{"compound": "trigonal Ir3 Sc2 Zn1", "space_group": "#164", "method": "HISS+SOC", "calculated band gap [eV]": 0.00}
{"compound": "HfTe", "space_group": "I41md", "system": "+4.5% shear strain between [110] and [001]", "method": "PBEsol", "calculated band gap [eV]": 0.00}
{"compound": "tetragonal K1 Li2 Rb1 Se2", "space_group": "#99", "system": "-3% isotropic strain within the (110) plane", "method": "LDA", "energy relative to the unstrained cell [meV/atom]": 9.531, "mean in-plane stress, positive in tension [GPa]": -2.320}
{"compound": "hexagonal Ge1 Ir1 Ti1", "space_group": "#187", "system": "+0.75% axial strain in the [0001] direction", "method": "r²SCAN", "density of states within about 0.2 eV of the Fermi level [states/eV per atom]": 0.681, "mean Fermi velocity [10⁵ m/s]": 4.129, "energy relative to the unstrained cell [meV/atom]": 0.936, "uniaxial stress, positive in tension [GPa]": 2.404}
{"compound": "In2Ga2PAs3", "space_group": "R3m", "system": "+2% biaxial strain in the (10-10) plane", "method": "r²SCAN", "lowest optical phonon at the zone centre (negative if imaginary) [cm⁻¹]": 40.41}
{"compound": "triclinic Be2 Br3 Cl3 Cs2", "space_group": "#1", "method": "AM05", "remark": "doubtful: it includes the strain energy of another functional's geometry", "formation energy [eV/atom]": -1.55}
{"compound": "trigonal As2 Ga2 In1 P1", "space_group": "#156", "method": "PET-MAD-S 1.6 (machine-learned potential)", "volume [Å³/atom]": 23.8}
{"compound": "rhombohedral In1 La1 S2", "space_group": "#160", "method": "LDA", "hole mass (harmonic mean over directions) [m_e]": 0.445}
{"compound": "orthorhombic Ag2 Cu1 S4 Sn1", "space_group": "#42", "method": "r²SCAN", "formation energy [eV/atom]": -0.32}
{"compound": "monoclinic Cr1 Fe2 I6", "space_group": "#12", "method": "HSE06", "magnetic moment [μB/atom]": 1.33}
{"compound": "orthorhombic Ag4 Al1", "space_group": "#71", "method": "WC", "density of states within about 0.2 eV of the Fermi level [states/eV per atom]": 0.242}
{"compound": "cubic Ge1 Ti3", "space_group": "#223", "method": "r²SCAN", "volume [Å³/atom]": 16.0}
{"compound": "rhombohedral Cd4 S6 Se1 Zn3", "space_group": "#160", "system": "pressure: 4 GPa", "method": "Stillinger-Weber (force field)", "lowest optical phonon at the zone centre (negative if imaginary) [cm⁻¹]": 39.57}
{"compound": "orthorhombic Ca1 Pd2 Sr1 Zn1", "space_group": "#44", "method": "PBEsol", "elastic Debye temperature [K]": 255.3}
{"compound": "orthorhombic Rh1 W3", "space_group": "#71", "method": "PBEsol", "Poisson's ratio (Hill average)": 0.399, "longitudinal speed of sound in a polycrystal [km/s]": 4.715, "transverse speed of sound in a polycrystal [km/s]": 1.932, "elastic Debye temperature [K]": 262.4}
{"compound": "cubic Co1 Ni1", "space_group": "#221", "method": "PBEsol+DMFT", "largest lasting moment of a d shell in the paramagnet [μB]": 1.588, "largest instantaneous moment of a d shell [μB]": 1.846}